GGA-PBEsol gives Hg2 Mg1 Mn1 Te4 (P-4m2) (remark: not the ground state) a volume of 33 Å³/atom.
MS0 gives Ag1 Na3 O2 (Ibam) a calculated smallest direct gap of 1.565 eV.
optB88-vdW gives LiVS3 (Cm) a formation energy of -1.1 eV/atom.
GGA-PBEsol predicts that LiGaSe2 (P-4m2) has an electron effective mass of 0.16 m_e.
TM gives ScFeO3 (Amm2) (remark: not the ground state) a magnetic moment of 0.9 μB/atom.
r²SCANh predicts that Li2 O1 (Fm-3m) (biaxial ε_∥ = +1.6%, (110) plane) has a calculated smallest direct gap of 6.803 eV.
HSE gives Ni1 Se1 Y1 (Amm2) a formation energy of -1.2 eV/atom.
HSE predicts that GaSbTeO6 (P312) has a lowest optical phonon at the zone centre (negative if imaginary) of 41.06 cm⁻¹.
GGA-PBEsol predicts that As1 Au1 Cs2 (Cmcm) (P = 2 GPa) (remark: without LO-TO splitting) has a highest zone-center phonon of 219 cm-1.
SevenNet-l3i5 (machine-learned potential) gives Pb1 Sb4 Sn1 Zn2 (I-4) a formation energy of 0.0 eV/atom.
PBEsol0 predicts that Hf2 S4 Se6 Sn3 (P3m1) has a calculated band gap of 1.7 eV.
PET-OMAD-S+D3(BJ) (machine-learned potential) predicts that In2 N5 Sc2 Y1 (R-3m) has a formation energy of -1.2 eV/atom.